LaGaSb2 [No. 20]; r2SCAN+rVV10; electronic DOS at the Fermi energy: 0.22 per eV per atom
KY2CuBr8 [No. 2]; r2SCAN+rVV10; hull distance: 80 meV per atom; crystal binding energy relative to isolated atoms: 3.88 eV atom⁻¹; crystal density: 3.88 g/cm^3
HfAuGa [No. 187]; DFT (r2SCAN); intraband plasma frequency: 2.47 eV; v_F,rms: 3.62 ×10⁵ m/s; product of electrical resistivity ρ and carrier mean free path λ: 37.9 ×10⁻¹⁶ Ω m²; smallest intraband plasma frequency: 2.09 eV; maximum plasma energy ħω_p: 2.64 eV; ρλ along the most favorable axis: 35.6 ×10⁻¹⁶ Ω m²
Cu3RuO6 [No. 148]; r2SCAN+U; intraband plasma frequency: 0.58 eV; v_F,rms: 0.79 ×10⁵ m/s; product of electrical resistivity ρ and carrier mean free path λ: 123 ×10⁻¹⁶ Ω m²; smallest intraband plasma frequency: 0.48 eV; maximum plasma energy ħω_p: 0.62 eV; ρλ along the most favorable axis: 106 ×10⁻¹⁶ Ω m²
MgNiBN [No. 129]; DFT (r2SCAN); nearest-neighbour bond length d(B–N): 1.38 Å; nearest-neighbour bond length d(Ni–B): 2.05 Å; nearest-neighbour bond length d(Mg–N): 2.10 Å
BaCu(SO4)2 [No. 2]; hybrid DFT (HSE06); computed energy band gap: 4.1 eV
erbium sesquisulfide [No. 62]; DFT (r2SCAN); elastic tensor component C44: 57.7 GPa; elastic tensor component C55: 48.4 GPa; elastic tensor component C66: 44.7 GPa
LuNi4Sn [F-43m]; DFT (r2SCAN); occupation n_5d per Lu atom: 2.6; centroid of the occupied Lu 5d PDOS (E_F = 0): -3.24 eV; occupation n_4f per Lu atom: 14; centroid of the occupied Lu 4f PDOS (E_F = 0): -4.50 eV; occupation n_3d per Ni atom: 8.9; centroid of the occupied Ni 3d PDOS (E_F = 0): -1.91 eV
K3CrPu2Se6 [No. 12]; r2SCAN+rVV10; n-type DOS effective mass: 3.6 m_0; effective conduction band density of states (300 K): 1.7e+20 cm⁻³; energy distance to the next-lowest conduction band with the same spin orientation: 0.00 eV; exchange splitting between the conduction band minima of the two spin channels: 1.10 eV; m_h*: 0.72 m_0; hole DOS effective mass: 0.67 m_0
Ba4Y2Cu5PdO14 [No. 47]; r2SCAN+U; occupation n_5p per Ba atom: 5.9; centroid of the occupied Ba 5p PDOS (E_F = 0): -10.92 eV; occupation n_4d per Y atom: 1.2; centroid of the occupied Y 4d PDOS (E_F = 0): -3.21 eV; occupation n_3d per Cu atom: 9.2; centroid of the occupied Cu 3d PDOS (E_F = 0): -3.78 eV
trigonal holmium trihydride; DFT (r2SCAN); formation enthalpy: -0.7 eV atom⁻¹
Cd4TeSe3 [No. 215]; r2SCAN+rVV10 shifted to the HSE06 gap; direct absorption coefficient at 589 nm: 5.8 per μm; ideal solar cell efficiency for a 0.5 μm thick absorber with direct absorption only: 31.8 %